Calculated properties

Task: estimate the vdW-DF2 result for HfCp(NMe2)3 adsorbed on bare θ-TaN(0001), ending in Ta (coverage 1.12 per nm², intact) (remark: the same calculation in r2SCAN+rVV10 missed its lab check; the surface is metastable, as it has a lower form).
Answer: adsorption energy E_ads (negative = exothermic) -1.57 eV

Task: estimate the vdW-DF2 result for aniline adsorbed on Ru(0001), with a full layer of H in fcc hollows (coverage 0.99 per nm², intact) (remark: not checked against measurements).
Answer: adsorption energy E_ads (negative = exothermic) -0.60 eV

Q: What does r2SCAN+rVV10 give for SiH2Cl2 adsorbed on Co(0001) precovered with 1 ML H in fcc hollows (coverage 1.19 per nm², intact) (remark: not checked against measurements)?
A: The adsorption energy E_ads (negative = exothermic) is -0.36 eV.

Q: What does rev-vdW-DF2 give for the Si-terminated MoSi2(10-11) slab (hexagonal bulk structure) with N2 adsorbed (remark: this method missed its lab check; the surface itself rearranges)?
A: The E_ads (negative if bound) is -0.14 eV and the E_f (vs. NH3(g), H2(g)) is 1.54 eV.

Task: estimate the rev-vdW-DF2//r2SCAN+rVV10 result for Zr(NEtMe)4 adsorbed on α-cristobalite SiO2(101) with 4.9 Si-CH3 per nm² (coverage 0.61 per nm², intact) (remark: not checked against measurements).
Answer: adsorption energy E_ads (negative = exothermic) -0.57 eV

Task: estimate the HSE06-D3//r2SCAN+rVV10 result for SiH4 on fluorinated α-Al2O3(0001) (5.1 terminal and 5.1 bridging F per nm²) (coverage 0.73 per nm², intact) (remark: not checked against measurements).
Answer: adsorption energy E_ads (negative = exothermic) -0.35 eV

Task: estimate the optB88-vdW//rev-vdW-DF2 result for SiCl4_ads on rhodium (211) (remark: the same calculation in rev-vdW-DF2 missed its lab check).
Answer: E_ads (negative if bound) -0.92 eV and formation energy w.r.t. HCl(g) + SiH4(g) + H2(g) -4.17 eV

Task: estimate the HSE06-D3//r2SCAN+rVV10 result for GeH4 on the (001) face of fluorinated monoclinic HfO2 with 7.6 bridging F/nm² (coverage 0.95 per nm², intact) (remark: not checked against measurements; one of several forms of this termination; the surface is metastable, as it has a lower form).
Answer: adsorption energy E_ads (negative = exothermic) -0.50 eV